Calculated properties

SG4 predicts that the (100) surface of γ-TeO2 (P212121) (10.7 Å film) has an ionization energy of 6.51 eV.

r²SCAN+rVV10 gives NiSi2P3 (Imm2) a N(E) within ~0.2 eV of EF of 0.220 states/eV per atom.

mTASK gives a (111)-oriented surface of CaF2-type uranium dinitride (15.1-Å-thick slab) an ionization energy of 5.06 eV.

r²SCAN gives BaAuAl6 (P4/mmm) a lattice parameter a of 4.471 angstrom and a unit cell dimension c of 8.495 angstrom.

GGA-PBEsol gives a Cr_Mo center in Mo6Ta2Ti (P-31m, trigonal) (site fraction 1/18) a N(E) within ~0.4 eV of EF of 0.687 states/eV per atom.

GGA-PBEsol gives a V_Ti^0 center (site 2 of 3) in titanium(III) sulfide (P-31c, trigonal) (40-atom simulation cell, Ti-rich chemical potentials) an E_form of 2.96 eV.

GGA-PBEsol gives SnPbTe2 (P4/mmm, tetragonal) an atomic volume of 32.2 Å³/atom.

HSE predicts that the (010) surface of ScRhGe (Pnma) (8.2 Å film) has a workfunction of 3.98 eV.

Experiment gives InAs (F-43m) a work function of 4.9 eV (single crystal, (110) face, n-type). vdW-DF-cx gives a (110)-oriented surface of B1 indium arsenide (12.0-Å-thick slab) a workfunction of 4.66 eV.

r²SCAN gives a Cs_K center (12-fold site) in CrK3O8 (I-42m, tetragonal) (site fraction 1/6) a theoretical widest DOS gap near the Fermi level EF of 2.450 eV and a theoretical HOMO-LUMO energy gap ΔEHL of 2.450 eV.

r²SCAN+rVV10 gives a (010)-oriented surface of SnPbCa2O6 (P21/c, monoclinic) (11.6-Å-thick slab) an ionization energy of 6.48 eV.

PET-MAD-S 1.6 (machine-learned potential) gives a (010)-oriented surface of InHg2RbTe4 (I222, orthorhombic) (4.4-Å-thick slab) a surface energy γ of 0.13 J m⁻².

r²SCAN+D3(BJ)-ATM+SOC gives a V_S^0 center (site 1 of 4) in ZnCd5S4Te2 (P3m1, trigonal) (36-atom supercell, referenced to the pure elements) an E_form of 3.32 eV.

GGA-PBEsol gives Si substituting for P (4-fold site) in Na3Ca3AlP4 (P63mc) (1 in 16) (remark: doubtful: the moment doesn't fit the electron count, so bands are partly filled on this k-mesh) a net spin magnetisation per cell of 0.889 μB and a largest local magnetic moment (spin contribution) of 0.210 μB.

GGA-PBEsol predicts that Y2RhNiAl (Imm2) has a N(E) within ~0.2 eV of EF of 0.765 states/eV per atom, a Hill shear modulus of 35.33 GPa, a VRH-averaged elastic modulus E of 95.53 GPa, a VRH Poisson's ratio of 0.352, a polycrystalline longitudinal elastic wave velocity vl of 4.901 km s⁻¹ and a polycrystalline transverse sound velocity of 2.342 km s⁻¹.

GGA-PBEsol gives a (010)-oriented surface of Pt2Ti (Immm, orthorhombic) (5.7-Å-thick slab) a theoretical Eg of 0.00 eV.

GGA-PBEsol predicts that the (10-10) surface of ScS (P63/mmc) (6.1 Å film) has a surface energy γ of 0.99 J m⁻².

LDA gives an atomically thin sheet of CdPb2I6 (P-31m, trigonal) (1 monolayer) an ionization energy of 6.49 eV.

DD-r²SCANH predicts that an Al_Pb center (site 1 of 2) in ordered Sr0.5Ca0.5PbTe2 (P2/m, monoclinic) (site fraction 1/8) (remark: doubtful: a hybrid seldom loses a moment, so this one has probably kept a false state from its start) has a theoretical widest DOS gap near the Fermi level EF of 1.041 eV, a theoretical HOMO-LUMO energy gap ΔEHL of 0.000 eV, a net spin magnetisation per cell of 0.000 μB and a largest local magnetic moment (spin contribution) of 0.000 μB.

HSEsol gives a (010)-oriented surface of ordered In0.25Al0.75As0.25Sb0.75 (Cm, monoclinic) (8.7-Å-thick slab) a conduction band minimum below the vacuum level of 3.95 eV.

r²SCAN gives a (10-10)-oriented surface of GaPd2La (P63/mmc, hexagonal) (11.4-Å-thick slab) a N(E) within ~0.2 eV of EF of 0.552 states/eV per atom.

mBEEF predicts that Y2GaSnGe (P21/m) has a N(E) within ~0.4 eV of EF of 0.491 states/eV per atom.

optB88-vdW predicts that a V_Al^0 center (next to 2 N) in Al3Ga3NAs5 (Pm, monoclinic) (24-atom host supercell) has a N(E) within ~0.4 eV of EF of 0.249 states/eV per atom.

WC predicts that Pt3Ti5 (Cmmm, orthorhombic) has a N(E) within ~0.4 eV of EF of 1.304 states/eV per atom.